## lead at the Σ5 (310)[001] symmetric tilt grain boundary in bcc molybdenum, most stable site, one solute atom per 0.78 nm²
r²SCAN results
distance from the Pb solute to the nearest Mo atom: 2.73 Å
Bader charge on the Pb solute atom: -0.35 e
atomic volume of the Pb solute (Voronoi): 18.9 Å³